Computed values

InGa4AlP6 in P3m1 by LDA -> hole eff. mass (directional harmonic avg.) 0.284 mₑ
cubic Cr₂NbW in No. 225 by PBEsol -> C44 77.50 GPa, Hill-averaged Poisson ratio 0.326, aggregate compressional wave velocity VP 5.923 km s⁻¹, speed of sound (shear waves, polycrystal) 3.006 km s⁻¹, Debye temperature ΘD from the average sound velocity 417.8 K
Cu2ZnSnS4 in I-4, -4.5% uniaxial strain along [001], other dimensions held by PBEsol -> computed smallest direct gap 0.169 eV
MoZr2Se3Te3 in Cm by rVV10 (remark: not the ground state) -> ΔEf -0.72 eV atom⁻¹
tetragonal Hf₅Hg in No. 123 by r²SCAN -> volume 21.9 Å³ per atom
pyrite palladium diselenide, under 8 GPa by PBEsol -> length of lattice vector a 6.012 Å, mass density 8.080 g/cm^3, mean NN distance 2.486 Å, shortest Pd–X distance (X in the first shell) 2.504 Å, distance from palladium to the furthest atom in its first coordination sphere 2.504 Å, relative change in volume ΔV/V0 -6.750 %; vs experimental value: PdSe2 (distorted pyrite-type orthorhombic, Pbca) at ambient pressure: density = 6.77 g/cm³
trigonal CaCu₂Pb₂Sc in No. 164, +1.5% equibiaxial strain in (0001) by vdW-DF3-opt2 (remark: doubtful) -> total energy per atom referenced to zero strain 2.409 meV atom⁻¹
tetragonal hafnium titanate in No. 141, in the HfSiO₄ lattice by mBJ -> computed VBM–CBM gap 5.14 eV; vs experimental value: HfTiO4 (orthorhombic, Pbcn): optical gap = 3.42 eV (film, annealed, indirect allowed transition, XPS Hf:Ti 0.38:0.62, optical absorption)